A thin film exposing the (010) face of NiFeB2 (roughly 7 angstroms thick, using the ordered phase's crystallographic axes, outermost iron atoms replaced by palladium) was studied in DFT (PBEsol), where its density of states within about 0.2 eV of the Fermi level equals 0.439 states/eV per atom, its spin polarisation near the Fermi level equals 1.73 % and its largest spin moment on one atom equals 0.808 μB. Within DFT-LDA, Ni2PdCo2 [No. 107] is found to have a density of states within about 0.2 eV of the Fermi level of 1.170 states/eV per atom, a spin polarisation near the Fermi level of -73.30 % and a largest spin moment on one atom of 1.701 μB.